Computed values

At the HSE06 hybrid DFT level, tetragonal Ag4AuCuTe8V2 [I-4m2] (remark: doubtful: it includes the strain energy of another functional's geometry) shows an energy relative to the composition-weighted average of Ag2CuVTe4 and Ag2AuVTe4 in their P-42m forms of 1.029 meV atom⁻¹.